Calculated properties

r2SCAN+rVV10 predicts that InMe3 adsorbed on α-cristobalite SiO2(101) with 4.9 F per nm² (coverage 0.61 per nm², intact) has a surface deformation energy of 0.02 eV, an E_def(adsorbate) of 0.01 eV, an interaction energy of the deformed adsorbate and surface of -0.52 eV and an Ec^nl contribution to E_ads of -0.26 eV.